DFT results

1. Zn₂ZrF₈(0 0 1) [C2/m, no. 12], 12.8 Å slab: WC electron affinity (EA) 3.29 eV
2. WP4 [C2/c]: HSE06 D(E) averaged from about 0.4 eV below to about 0.4 eV above EF 0.066 states/eV per atom